[r2SCAN] AsB₄P₃ [P4̄3m]: atomic volume = 12 Å^3/atom
[HSE06+D3] BrClHf [R3m]: atomic volume = 21 Å^3/atom
[r2SCAN] Nb4VSi3 [P-31m]: atomic volume = 15 Å^3/atom
[r2SCAN+rVV10] AgTaTe₃ [Cmcm]: atomic volume = 26 Å^3/atom